Calculated properties

| compound | symmetry | method | result | experimental value |
|---|---|---|---|---|
| AuKO2 | Pmmm | r2SCAN+rVV10 | density 7.23 g cm⁻³; energy above the lowest-energy combination of other phases -124 meV/atom; cohesive energy (E_coh) 3.55 eV/atom | density 7.06 g/cm³ (X-ray powder diffraction) |
| Ta2ZnMg3O9 | P3c1 | r2SCAN+rVV10 | density 6.65 g cm⁻³; energy above the lowest-energy combination of other phases 6 meV/atom; cohesive energy (E_coh) 6.24 eV/atom | - |
| NaCsTe | P4/nmm | r2SCAN+rVV10 | density 3.97 g cm⁻³; energy above the lowest-energy combination of other phases -51 meV/atom; cohesive energy (E_coh) 2.71 eV/atom | - |
| GaCd5Pd2 | I4/mcm | r²SCAN | density 9.35 g cm⁻³; cohesive energy (E_coh) 2.24 eV/atom; total DOS at the Fermi energy 0.272 per eV per atom | - |
| Au5Cd8 | I-43m | r²SCAN | density 12.51 g cm⁻³; energy above the lowest-energy combination of other phases 48 meV/atom; cohesive energy (E_coh) 2.14 eV/atom; total DOS at the Fermi energy 0.14 per eV per atom | - |
| SrInGa | Pnma | r²SCAN | density 5.65 g cm⁻³; energy above the lowest-energy combination of other phases 53 meV/atom; cohesive energy (E_coh) 2.90 eV/atom; total DOS at the Fermi energy 0.21 per eV per atom | - |
| antiperovskite Sc3InB | Pm-3m | r²SCAN | density 4.22 g cm⁻³; energy above the lowest-energy combination of other phases 82 meV/atom; cohesive energy (E_coh) 4.62 eV/atom; total DOS at the Fermi energy 0.83 per eV per atom | - |
| B2 ScPt | Pm-3m | PBEsol | density 11.51 g cm⁻³; total DOS at the Fermi energy 0.63 per eV per atom | - |